First-principles data

Within the RPA on the volume (on r²SCAN's orbitals), B20 TcSi is found to have an equilibrium volume V_0 within the random phase approximation (RPA) of 13.53 A^3/atom.
Within r²SCAN+rVV10, the (01-15) surface of Sr3(AsO4)2 (R-3m) is found to have a γ_surf of 0.91 J/m2.
anti-Ruddlesden-Popper Sr4P2O was studied in QSGW, where its E_g^dir (QSGW) equals 2.88 eV.
ScHo3O6 (R-3, #148) was studied in r2SCAN, where its B_0 equals 164 GPa.
Within r2SCAN, CdCu2SiSeS3 (Cm, #8) is found to have a calculated band gap of 1.24 eV.
Within r2SCAN, Mn3Al10 (P63/mmc) is found to have a maximum magnetic moment on an individual atom of 2.35 Bohr magnetons, a magnetization of 0.00 T, a Fermi-level spin polarization magnitude of 0.00 % and an energy by which FM order is favored over the best competing order of -35 meV per magnetic atom.
SiNF (Pmn21) was studied in the RPA on the volume (on r²SCAN's orbitals), where its equilibrium volume V_0 within the random phase approximation (RPA) equals 11.81 A^3/atom.
anti-Ruddlesden-Popper Ca4Sb2O (I4/mmm, #139) was studied in AFQMC on cohesion (against r²SCAN+rVV10), where its cohesive energy correction ΔE_coh from AFQMC equals -0.31 eV per atom.
double perovskite RuGdSr2O6 was studied in r2SCAN, where its formation energy equals -2.68 eV per atom.
Within r2SCAN, Ti2Ge (I4/mcm) is found to have a formation energy of -0.61 eV per atom.
Al3FeSr2O8 (P21, #4) was studied in r2SCAN, where its rigidity modulus equals 43 GPa and its Young's modulus E equals 108 GPa.
Within r2SCAN, Tl2HgSiSe4 (I-42m) is found to have a magnetic moment per atom of 0.00 Bohr magnetons per atom.
V2HfO6 (P42/mnm, #136) was studied in r²SCAN+U, where its rigidity modulus equals 116 GPa and its Young's modulus E equals 301 GPa.
Ca3Ge (Pm-3m, #221) was studied in the RPA on formation and cohesion (on r²SCAN's orbitals), where its RPA atomization energy per atom equals 2.42 eV per atom and its random-phase-approximation (RPA) formation energy equals -0.291 eV per atom.
Within r2SCAN, AlFeSi (P4mm, #99) is found to have a calculated band gap of 0.00 eV.
the full-Heusler BiAuSr2 (111) surface was studied in r2SCAN, where its VBM depth below vacuum equals 2.91 eV.